First-principles data

Q: What does BEEF-vdW on rev-vdW-DF2 geometries give for an ordered monolayer of the carboxylic acid C19H38O2 (R-COOH → RCOO* + H*, R = octadecyl, H* on a surface anion) on bare m-ZrO2(001) surface (2-molecule cell, 2.48 molecules/nm²) (remark: not checked against measurements; the surface may rebuild to a lower form; includes a rearrangement of the surface)?
A: The ΔE_rxn per molecule (vs uncoated surface + gas, negative if favourable) is -2.80 eV.

Task: estimate the r2SCAN+rVV10 on rev-vdW-DF2 geometries result for an ordered monolayer of the amine C8H19N (R-NH2 → RNH2*, R = octyl) on clean Pd(111) (1-molecule cell, 3.81 molecules/nm²) (remark: not checked against measurements; r2SCAN+rVV10's magnetism here may be an artefact).
Answer: ΔE_rxn per molecule (vs uncoated surface + gas, negative if favourable) -1.73 eV and substrate workfunction (WF) before SAM deposition 5.34 eV

Q: What does r2SCAN+rVV10 on rev-vdW-DF2 geometries give for an ordered monolayer of the amine C18H39N (R-NH2 → RNH2*, R = octadecyl) on bare WC(0001), ending in W (4.55 molecules per nm², 1 per cell) (remark: not checked against measurements)?
A: The ΔE_rxn per molecule (vs uncoated surface + gas, negative if favourable) is -2.66 eV and the substrate workfunction (WF) before SAM deposition is 5.15 eV.

Q: What does optB88-vdW on rev-vdW-DF2 geometries give for an ordered monolayer of the sulfonic acid C6H6O3S (R-SO3H → RSO3* + H*, R = phenyl, H* on a surface anion) on bare wurtzite ZnO(10-10) (2.98 molecules per nm², 1 per cell) (remark: not checked against measurements)?
A: The ΔE_rxn per molecule (vs uncoated surface + gas, negative if favourable) is -3.20 eV.